second saddle point on the path by which water, aided by H2SO4, cleaves the Si–N bond of the silicon nitride model compound SiF3-N(SiH3)2 in aqueous solution, 3 further explicit waters, etchant at 1 mol/L, its parts already together, associative path; at this point: H transfer; ωB97M-V/SMD//B3LYP-D4; bond order (Wiberg) of the Si–N linkage to the departing fragment 0.61; IAO-derived charge of the silicon center 1.97 e; IAO partial charge of the leaving nitrogen atom -1.22 e
the gas-phase reaction GaI3 + HF → GaFI2 + HI; CCSD(T)//PBE0-D3(BJ) (remark: not checked against measurements; the saddle lies below the separated products; the barrier from the reactants' complex may be much higher); single-step enthalpy of the transition state relative to separated reactants at 298 K 41.7 kJ/mol
elementary step C2H6_ad → 2 CH3_ad on Si-terminated CoSi2(111); rev-vdW-DF2 (remark: this method missed its lab check; only an estimate, as no saddle converged); forward activation barrier from the adsorbed reactant 2.34 eV; transition-state energy referenced to the vapor-phase reactant 2.14 eV
zinc blende Si0.5Ge0.5 (F-43m), vacancy–fluorine defect pair (Vac_Si–F_i), chemically ordered alloy, total spin moment of 2 μ_B in the -1 charge state and 1 μ_B in the -2 charge state; HISS (remark: the same atoms are lower as another defect; the spin is unsure); ΔQ in the one-dimensional configuration coordinate diagram (-1/-2) 3.94 amu^½ Å; largest atomic displacement between the -1 and -2 charge states 0.52 Å